Calculated properties

Within r2SCAN, the Hf-V compound HfV2 (space group I4_1/amd) is found to have a formation energy of 0.03 eV per atom.